Task: estimate the GFN1-xTB (tight binding) result for PbSi5N8 (Pm) (remark: doubtful).
Answer: electron effective mass m* 1.61 m_e